Calculated properties

[PET-OMAD-S (machine-learned potential)] orthorhombic TaAl3 [Cmmm, orthorhombic], Nb at the Ta position, 1/9 substitution: substitutional energy = -0.25 eV
[PBEsol] novgorodovaite (CaCH2O3Cl), La at the Ca position, 1/4 substitution: substitutional energy = -0.06 eV
[SevenNet-l3i5+D3(BJ) (machine-learned potential)] BaGa4Se7 [Pc], I substituting for Se (site 7 of 7), 1 in 14: substitutional energy = 0.34 eV
[PBE] delafossite CuInO2, Si at the In position, 1/7 substitution (remark: doubtful): substitutional energy = -1.52 eV